| Formula | Symmetry | Case | Method | Remark | Result |
|---|---|---|---|---|---|
| ReMo3S4Se4 | Pm | +1.2% biaxial strain parallel to (001) | DFT (PBE) | - | density of states within about 0.4 eV of the Fermi level 0.269 states/eV per atom |
| CaCuO2 | P4/mmm | +2.4% biaxial strain in the (001) plane | DFT (LDA) | - | volume 11.5 Å³ per atom |
| Sn9Si3O16 | C222 | - | DFT (PBE) | doubtful | hole mass (harmonic mean over directions) 1.690 m_e |
| GeTiO4 | P312 | on the lattice of GeSiO4 | DFT (r2SCAN) | - | mean distance to the nearest neighbour 1.724 Å; mean distance from the Ti site to its 4 nearest neighbours 1.788 Å |
| Ge3Si5C4 | Pm | +1.2% biaxial strain parallel to (100) | DFT (r2SCAN) | - | longest distance from Si to its first shell of neighbours 2.481 Å; strain normal to the (100) plane -1.013 % |
| Ni2HfCaC2 | P-4m2 | -3% equibiaxial strain in (001), other strain components zero | DFT (LDA) | - | mean distance to the nearest neighbour 1.934 Å; shortest distance from C to its first shell of neighbours 1.713 Å; longest distance from C to its first shell of neighbours 1.713 Å |
| MoCoSiGe | Pmm2 | - | DFT (PBE) | - | formation energy -0.10 eV per atom |
| PtTe2 | - | sheet, +1.5% uniaxial strain along a shortest lattice vector | DFT (PBEsol) | doubtful | electron effective mass 0.19 electron masses |